Calculated properties

intermetallic NiPtCu6 (space group P4/nmm) was studied in r2SCAN meta-GGA, where its average volume per atom equals 12 Å³ per atom. Within DFT (PBEsol), CsRb2ReO4 (space group P-42c) is found to have an average volume per atom of 22 Å³ per atom.